With GGA-PBEsol, we obtain for O6 Pb2 Sn1 Zr1 (space group I4/m) a formation enthalpy of -2.02 eV atom⁻¹.